Calculated properties

* Al2CaIr2 (#127), 193Ir Mössbauer effect: DFT (r2SCAN) quadrupolar splitting for Ir -5.67 mm/s, V_zz(Ir) -36.2 ×10²¹ V/m², electric field gradient asymmetry η at the iridium nucleus 0.33